Q: What does DFT (r2SCAN) give for SiC (Imm2) (+2.25% biaxial strain in the (110) plane)?
A: The calculated max. energy gap near E_F is 1.548 eV and the calculated energy of the lowest unoccupied state relative to the highest occupied state is 1.548 eV.
Experimentally, unstrained SiC (phase not stated) has a band gap of 2.86 eV (single crystal, 300 K, optical absorption).

Q: What does PW91 give for the (010) surface of W3MoSi8 (Cmmm) (3.9 Å film) (remark: doubtful: it includes the strain energy of another functional's geometry)?
A: The surface energy σ is 2.27 J/m2.